Calculated properties

formula, symmetry, system, functional, remark, activation energy for diffusion including vacancy formation in the ruthenium-rich limit [eV], activation energy for diffusion including vacancy formation in the aluminum-rich limit [eV]
ruthenium aluminide (RuAl), No. 221, "vacancy-mediated Sb diffusion, solute Sb substituted for Ru plus an Ru vacancy as the starting pair, whose minimum-energy configuration has Sb on the Al site, rich conditions bounded by the pure elements or by vacancies forming spontaneously, ignoring competing phases", RPBE on r2SCAN geometries, the same calculation in r2SCAN missed its lab check; may not be converged with the cell's size; an upper bound; diffusion in real samples may be far faster, 3.67, 2.40